Calculated properties

Crystal	Symmetry	Case	Method	Result
Zr2TiN3	I4/mmm, #139	Hf_Zr defect, 1/10 substitution	DFT (PBE)	density of states within about 0.4 eV of the Fermi level 0.392 states/eV per atom
YCI	C2/m, #12	V_Y[0] defect, 24-atom simulation cell	optB88-vdW	density of states within about 0.4 eV of the Fermi level 0.216 states/eV per atom
TaRuSb	F-43m	neutral Ta interstitial, 24-atom cell	DFT (r2SCAN)	largest shift of a host atom 0.091 Å
ThCu2Si2	I4/mmm, #139	La_Th defect, 1/5 substitution	MACE-MPA-0 (machine-learned potential)	substitution energy -0.11 eV